DFT-LDA run on AsS (C2/c) finished: calculated smallest direct gap = 1.104 eV
r2SCAN meta-GGA run on SnGe2SiO8 (Cmmm) finished: calculated smallest direct gap = 2.624 eV
HSE06 hybrid DFT run on LaCuO3 (Ama2) finished: calculated smallest direct gap = 2.595 eV
DFT (PBEsol) run on K3RhClF5 (Cm) finished: calculated smallest direct gap = 2.012 eV
HSE06+D3(BJ) run on C8H18N2O4 (C2/m) finished: calculated smallest direct gap = 6.910 eV
DFT-LDA run on cinnabar (HgS) (P3_221), +0.75% biaxial strain in the (11-20) plane finished: calculated smallest direct gap = 1.579 eV; vs lab value: unstrained HgS (α (cinnabar), P3121): band gap 2.03 eV (298 K, direct)
HSE06 hybrid DFT run on Pb3HgSe2Te2 (R-3m) finished: calculated smallest direct gap = 1.105 eV
DD-RSH-CAM run on LiLa2TaO6 (P2_1/c), +3.6% shear strain between [100] and [010] finished: calculated smallest direct gap = 6.962 eV
r2SCAN meta-GGA run on spinel ZnGa2O4, +0.8% uniaxial strain along [001] finished: calculated smallest direct gap = 3.343 eV
HSE06+D3 run on AsCl3 (R-3), at 2 GPa finished: calculated smallest direct gap = 4.746 eV
r2SCANh run on ordered Cd0.75Hg0.25S (Pmm2) finished: calculated smallest direct gap = 1.586 eV
HSE06 hybrid DFT run on K3TaSeTe3 (R3m), +0.5% uniaxial strain along [0001] finished: calculated smallest direct gap = 2.060 eV, hole mass (harmonic mean over directions) = 0.705 m_e
mBJ run on K3AuSn4 (Pmmn), at 3 GPa finished: calculated smallest direct gap = 0.573 eV
HSE06 hybrid DFT run on TiSi2O6 (C2) finished: calculated smallest direct gap = 6.189 eV
r2SCAN meta-GGA run on ScRhH6 (R-3m) finished: calculated smallest direct gap = 0.809 eV
TPSSh run on Rb2SbSeCl5 (I4mm), +3.38% shear strain between [110] and [001] finished: calculated smallest direct gap = 1.084 eV, energy relative to the unstrained cell = 0.544 meV/atom, shear stress = 0.166 GPa